Computed values

We ran r2SCAN+rVV10 on rev-vdW-DF2 geometries on an ordered monolayer of the phosphonic acid C11H26NO3P (R-PO(OH)2 → RPO3H* + ½ H2, R = 11-aminoundecyl) on bare Ir(111) (4.49 molecules per nm², 2 per cell) (remark: this kind of calculation missed its lab check; such changes were mostly too negative) and found that its work function change upon coating is -2.54 eV. We ran rev-vdW-DF2 on the reaction Mo(CH2CHCH2)Cp(CO)2(g) + 1/5 NH3(g) → Mo(s) + 13/5 CH2CCH2(g) + 1/5 HCN(g) + 2 CO(g) (remark: this method missed its lab check, putting depositions too far uphill) and found that its E_elec(products) − E_elec(reactants) is 5.89 eV, its reaction Gibbs energy at 200 °C with all gaseous species at partial pressures of 1 bar is 2.63 eV, its reaction Gibbs energy at 300 °C with all gaseous species at partial pressures of 1 bar is 2.03 eV and its reaction Gibbs energy at 400 °C with all gaseous species at partial pressures of 1 bar is 1.44 eV. When the reaction Rh(CH2CHCHCH2)(Cp)* → Rh(Cp)* + CH2CHCHCH2* on Rh(111) precovered with 1.9 (Cp) per nm² (lateral cell area: 1.57 nm²) is calculated with RPBE//rev-vdW-DF2 (remark: the barrier may be too high, as the path starts above the reactants' lowest state; DFT didn't follow the whole path), the transition-state energy referenced to the vapor-phase reactant is 2.91 eV. We ran DFT (r2SCAN) on a defect pair of hydrogen in an interstitial position and indium-site silicon in ZB InP (charge 0, C3v symmetry, local vibrational mode: the highest of 7, mainly a stretch of Si-H) (remark: the neighbours' giving way would lower it by roughly 2%) and found that its 1D anharmonic fundamental frequency along this mode is 1828 cm-1, its anharmonic first-overtone frequency is 3571 cm-1, its anharmonic fundamental ν01 after H → D isotopic substitution is 1329 cm-1, its frequency ratio r = ω_H/ωD including anharmonicity is 1.376 and its relative anharmonic correction to the harmonic frequency is -4.5 %. We ran r2SCAN+rVV10 on rev-vdW-DF2 geometries on an ordered monolayer of the phosphonic acid C11H26NO3P (R-PO(OH)2 → RPO3H* + ½ H2, R = 11-aminoundecyl) on bare Ta(110) (4.35 molecules per nm², 1 per cell) (remark: this kind of calculation missed its lab check; such changes were mostly too negative) and found that its work function change upon coating is -2.23 eV. We ran r2SCAN+rVV10 on the band of the Si-O stretch of OH bonded to Si (mixed with the bend of OH bonded to Si; motion of the slab's own bonds; 5 modes per cell) at the reacting site before the step O-SiMe3* + MoO2Cl2 → O-MoO2Cl* + SiMe3Cl (earlier: SiMe3(NMe2) binds at O-H and loses NMe2 as HNMe2) on hydroxylated α-cristobalite SiO2(101) (single silanols, 4.9 OH/nm²) (A_cell = 1.6 nm²) (remark: such values missed their lab check in r2SCAN+rVV10) and found that its harmonic wavenumber of the lowest mode in the band is 894 cm-1 and its upper end of the band's harmonic frequency range is 976 cm-1. When the aqueous conversion of [Bi(C3H4N2)2(H2O)6]³⁺ (dodecahedral, singlet, ligand bound by 2 ring N, protonated at ring N ×2) to [Bi(C3H4N2)2(H2O)4]³⁺ (pentagonal pyramidal, singlet, ligand bound by 2 ring N, protonated at ring N ×2) (balanced by liquid water; ligand, in any protonation state: imidazole) is calculated with ωB97M-V/SMD//B3LYP-D4 with no outer waters (remark: not checked against measurements), the ΔG°(25 °C) is -2.8 kJ/mol. When one impact of a neutral 50 eV Ar atom on bare monoclinic HfO2(-111) (incident at 55° from the normal, on a line that passes 1.49 Å from O 0.6 Å below the top and 0.70 Å from Hf 0.9 Å below the top, slab at 0 K) is calculated with r2SCAN molecular dynamics (remark: not checked against measurements; one trajectory, not a mean), the number of the slab's original bonds that stay broken between surviving atoms after relaxing is 4 and the new-bond count of the slab between retained atoms, after relaxing is 4. We ran BEEF-vdW on rev-vdW-DF2 geometries on an ordered monolayer of the thiol C6H6S (R-SH → RS* + H*, R = phenyl, H* on a surface anion) on clean (10-10) facet of AlN (2.59 molecules/nm², 2 per cell) (remark: this kind of calculation missed its lab check; such changes were mostly too negative) and found that its work function shift relative to the uncoated surface, from the vacuum potential step in the absence of band bending is -0.57 eV. We ran rev-vdW-DF2//r2SCAN+rVV10 on the reaction Zr* + 4 F* + 4 CH3SH(g) → Zr vacancy + Zr(SCH3)4(g) + 4 HF(g) at a top Zr atom (originally bonded to 6 F; already out on the surface, 6.4 Å from its lattice site) on fluorinated monoclinic ZrO2(-111) surface at a F coverage of 18.0 nm⁻² (surface: rebuilt, cell area: 1.33 nm²) (remark: r2SCAN+rVV10 missed its lab check on which materials etch; the surface has many rebuilt forms, and lower ones may exist; the surface is metastable, as it has a lower form) and found that its overall reaction energy per removed atom is 5.58 eV. When the reaction Ru(CO)5* → Ru(CO)4* + CO* on Al-terminated RuAl(100) precovered with 22.3 Ru per nm² (1.61 nm² cell) is calculated with r2SCAN+rVV10//rev-vdW-DF2 (remark: the same calculation in rev-vdW-DF2 missed its lab check on clean surfaces' barriers; the program warned about an electronic state; an adsorbed state may be short-lived; it may split as it lands; the search may have missed a lower arrangement of the layer; no saddle was found on the path), the proposed-path barrier height above the adsorbed initial state is 0.05 eV. We ran rev-vdW-DF2 with HSE06 band edges on germanium-site platinum in rutile GeO2 (Δμi = 0 for all elements, relative to the elemental phases) (remark: not checked against measurements) and found that its defect formation enthalpy with the Fermi energy at midgap is 3.84 eV and its most stable charge state with the Fermi level at midgap is 0.00 e. We ran rev-vdW-DF2 on the splitting of the cyclic adsorbate CH2CH2CHCHCH into adsorbed CpH and one hydrogen adatom on the aluminum-terminated (10-11) facet of Ni2Al3 and found that its length of the breaking C-H bond in the transition state is 1.77 Å, its absolute value of the transition-state imaginary frequency, frozen slab is 564 cm-1, its net QTAIM charge on the adsorbate in the transition state is -2.04 e and its ZPE difference between transition state and initial state is -0.15 eV. We ran r2SCAN ΔSCF on r2SCAN+rVV10 geometries on a C atom (in C8H24N4Ta; bonded to 3 H and N; one of 8 alike) of the adsorbed product of the step Ta(NMe2)5 → Ta(NMe2)4* + NMe2* on bare Ge(100) slab with p(2×2) dimer buckling (adsorption density 0.78 nm⁻²) (remark: its lab check passed, but had no case like this; the product may have lower forms) and found that its EB(C 1s) (adsorbate-free surface E_vac = 0, calibrated to one experimental line) is 290.82 eV. We ran r2SCAN with semicore states on an O atom (bonded to 2 Ga and 1 Zn at 1.81 to 1.96 Å) in amorphous Ga-Zn-O with Ga:Zn = 5:1 (defect-free, melt-quenched sample 5) (remark: such values missed their lab check; a learned potential made the glass) and found that its electric quadrupole coupling constant C_Q of the O-17 nucleus is 4.81 MHz. When gallium-site lead in beta-Ga2O3 in C2/m, No. 12 (1×10²⁰ defects per cm³ on octahedral gallium sites, each of charge +1, ignoring scattering by free electrons and holes, mean over crystal directions) is calculated with r2SCAN + T-matrix and Boltzmann transport (remark: this method missed its lab check on dopants that give free carriers; the defect's scattering is probably a little low), the κph at T = 200 K is 20.9 W m-1 K-1, the κph at T = 400 K is 10.7 W m-1 K-1 and the κph at T = 600 K is 7.38 W m-1 K-1. We ran DFT (r2SCAN) on an O atom (bonded to 1 In and 3 Zn; 2.88 Å from the defect) at an O vacancy holding one H (charge +1; as H on metal; the missing O was bonded to 1 In and 3 Zn; nearest metals Zn at 1.8 Å, In at 2.1 Å, Zn at 2.5 Å, Zn at 2.6 Å and Zn at 2.9 Å) in amorphous In-Zn-O with In:Zn = 1:3 (remark: such values missed their lab check; a learned potential made the glass) and found that its electric quadrupole coupling constant C_Q of the O-17 nucleus is 2.52 MHz and its quadrupolar asymmetry parameter ηQ is 0.60. We ran DFT (r2SCAN) on an O atom (bonded to 2 Ga and 1 Zn; 3.79 Å from the defect) at interstitial H (charge +1; as a hydroxyl; nearest metals Zn at 2.3 Å, Zn at 2.4 Å, Ga at 2.6 Å, Zn at 2.7 Å and Zn at 3.1 Å) in amorphous Ga-Zn-O with Ga:Zn = 1:2 (remark: such values missed their lab check; a learned potential made the glass; includes a lasting rearrangement of the glass) and found that its electric quadrupole coupling constant C_Q of the O-17 nucleus is 3.81 MHz and its quadrupolar asymmetry parameter ηQ is 0.32. When V_Al near the SiO2/Al0.25Ga0.75N interface on the polar faces of Al0.25Ga0.75N (3.9 Å into Al0.25Ga0.75N from interface 2, N-face Al0.25Ga0.75N (000-1) / SiO2, 4-fold N coordination) is calculated with hybrid DFT (HSE06) (remark: one site in one model), the net spin moment of the cell at charge -3 is 0.00 μ_B and the d(N–N), shortest across the vacancy in the -3 charge state is 3.53 Å. We ran rev-vdW-DF2 on Nb(CH3)3Cl2 adsorbed on Si-terminated NbSi2(10-12) precovered with 6.5 CH3 per nm² (1.53 nm² cell) (remark: the surface itself rearranges; may include a further rebuilding of the surface) and found that its net Bader charge of the adsorbate is -0.18 e, its adsorption-induced work function change is 0.39 eV and its largest harmonic frequency of the adsorbed species is 3031 cm-1. We ran DFT (PBEsol) on the band of the O-H stretch of OH bonded to Si (8 modes per cell) at the reacting site before the step O-H* + HfCl4 → O-HfCl3* + HCl on Si(111), with one OH on each top Si atom (1.2 nm² cell) (remark: an idealized termination) and found that its intensity-weighted average harmonic wavenumber is 3664 cm-1. We ran r2SCAN ΔSCF on HSE06 geometries on a Si atom (bonded to 1 H at 1.72 Å and 4 Si at 2.33 to 2.52 Å; bonded to the added H; 7.4 Å into the Si from the Si/SiO2 interface at the channel's upper face) at interstitial H (charge -1; 7.4 Å into the Si from the Si/SiO2 interface at the channel's lower face) in a stack of Hf0.5Zr0.5O2/SiO2 gate stack on Si(001) (remark: atoms' shifts narrowly missed their lab check; one small model of the interface; the frozen core made Si's shifts 12% too large in test molecules) and found that its Si 2p CLS vs. the average BE inside defect-free Si is -0.44 eV. We ran DFT (r2SCAN) on magnesium on the silicon sublattice at the Si core of a basal 30° Shockley partial in SiC in P6_3mc, No. 186 (4H polytype, Burgers vector 1/3⟨1-100⟩, line along ⟨11-20⟩, glide plane (0001), core structure: glide set, with its core atoms paired along the line, one defect per 12.3 Å of line) and found that its nearest-neighbor distance of Mg at the dislocation core, charge state 0 is 1.99 Å, its Löwdin Q(Mg), core site, charge state 0 is 1.56 e, its separation between the most favourable binding site and the centre of the dislocation core in charge state 0 is 0.4 Å and its excess Voronoi cell volume in the defect-free core at its preferred segregation site (charge state 0) is 11.6 %. We ran rev-vdW-DF2 on the reaction Hf(NH)I* → HfI* + NH* on Hf/N-terminated HfN(100) (remark: the saddle is mainly another motion than the bond's breaking) and found that its length of the breaking Hf-N bond in the transition state is 3.80 Å, its absolute value of the transition-state imaginary frequency, frozen slab is 13 cm-1, its net QTAIM charge on the adsorbate in the transition state is -0.94 e and its ZPE difference between transition state and initial state is 0.00 eV.